First-principles data

HISS predicts that Mg on Ga's site with added H near the interface of Si3N4 on the polar faces of GaN (3.2 Å inside GaN from interface 1, Si₃N₄/GaN on the (0001) Ga face) (remark: one site in one model; its depth differs with its charge; not checked against measurements) has a binding energy relative to an isolated H atom (positive if bound) with the Fermi level at the valence band maximum of GaN of 5.77 eV, a H removal energy referenced to the free atom at EF = (Ec + Ev)/2 of GaN (positive if bound) of 3.74 eV and a H binding energy Eb (free-atom reference, positive if bound, EF at the GaN CBM) of 1.72 eV.

HSE06 predicts that defect complex of N_O and H near the interface of amorphous Al₂O₃ on amorphous InGaZnO₄ (within non-crystalline InGaZnO₄, 6.6 Å from interface no. 2) (remark: one site in one model; includes a wider rearrangement of the stack; an unsure charge correction; the passivant doesn't stay bonded at the defect; its depth differs with its charge; not checked against measurements) has an energy released on binding a free H atom, with the Fermi level at the valence-band maximum of amorphous InGaZnO₄ of 5.33 eV and an energy required to remove the H atom to a free atom, with the Fermi level at midgap of amorphous InGaZnO₄ of 4.02 eV.

r2SCAN predicts that C on O's site with added H near the interface of amorphous SiO2 on β-Ga2O3(-201) (β-Ga₂O₃, 3.2 Å from interface 1) (remark: one site in one model; includes a wider rearrangement of the stack; an unsure charge correction; not checked against measurements) has a dissociation energy for release of a free H atom, defect charge q = +4 in both initial and final states of 0.89 eV.

HSE06 predicts that W on Zn's site with added H near the interface of amorphous Al2O3 on amorphous InGaZn4O7 (2.7 Å into the amorphous InGaZn4O7 from interface 1) (remark: one site in one model; not checked against measurements) has a dissociation energy for release of a free H atom, defect charge q = +4 in both initial and final states of 0.77 eV.